WMoSTe3 (P3m1), +2% biaxial strain in the (0001) plane
functional: rev-vdW-DF2
εzz (z normal to the (0001) plane): -0.977 %